Calculated properties

At the GGA-PBE level, ordered Ta₀.₅Nb₁.₅CN in Pmm2 (-1.5% equibiaxial strain in (100)) (remark: doubtful: the k-mesh, or the interpolation on it, may be too coarse) shows a mean density of states in a window of roughly ±0.2 eV centred on E_F of 0.446 states/eV per atom.
At the PBE+D3(BJ) level, ordered Ta₀.₅Nb₀.₅STe in P6̄m2 shows a mean density of states in a window of roughly ±0.2 eV centred on E_F of 1.091 states/eV per atom.
At the DFT-LDA level, NiRu in R-3m shows a mean density of states in a window of roughly ±0.2 eV centred on E_F of 1.446 states/eV per atom and a mean carrier speed at the Fermi energy of 3.187 10⁵ m/s.
At the rev-vdW-DF2 level, Ga₃N₂Sb in P3m1 (+2.25% (0001) biaxial strain, out-of-plane dimension fixed) (remark: doubtful: the k-mesh, or the interpolation on it, may be too coarse) shows a mean density of states in a window of roughly ±0.2 eV centred on E_F of 0.191 states/eV per atom.
At the LAK level, AlB2-type calcium disilicide shows a mean density of states in a window of roughly ±0.2 eV centred on E_F of 0.458 states/eV per atom, a mean carrier speed at the Fermi energy of 7.223 10⁵ m/s and an E − E(R3̄m) of 145.4 meV/atom.
At the GGA-PBE level, ordered Ba₁.₅Sr₀.₅Bi in Immm shows a mean density of states in a window of roughly ±0.2 eV centred on E_F of 0.479 states/eV per atom.
According to DFT-LDA, Pt3Li3ZnSn in Pmm2 has a mean density of states in a window of roughly ±0.2 eV centred on E_F of 0.400 states/eV per atom.
According to GGA-PBEsol, L10 PdZn has a mean density of states in a window of roughly ±0.2 eV centred on E_F of 0.212 states/eV per atom, a mean carrier speed at the Fermi energy of 10.50 10⁵ m/s, a Drude plasma energy ħω_p averaged over directions of 7.253 eV, an in-plane Drude plasma frequency of 6.212 eV, a bare c-axis plasma frequency ω_p,c of 8.981 eV and a directionally averaged resistivity–mean free path product of 10.99 10⁻¹⁶ Ω m².
According to GGA-PBEsol, niobium carbide (NbC) in P6̄m2 has a mean density of states in a window of roughly ±0.2 eV centred on E_F of 0.834 states/eV per atom and a mean carrier speed at the Fermi energy of 3.600 10⁵ m/s.
According to DFT-LDA, ZnNiTe₂ in P3̄m1 has a mean density of states in a window of roughly ±0.2 eV centred on E_F of 0.581 states/eV per atom and a mean carrier speed at the Fermi energy of 6.133 10⁵ m/s.
According to r²SCAN, ScAuGe in P6₃mc (remark: doubtful) has a mean density of states in a window of roughly ±0.2 eV centred on E_F of 0.133 states/eV per atom.
According to GGA-PBE, tungsten diphosphide (WP₂) in C2/m has a mean density of states in a window of roughly ±0.2 eV centred on E_F of 0.275 states/eV per atom.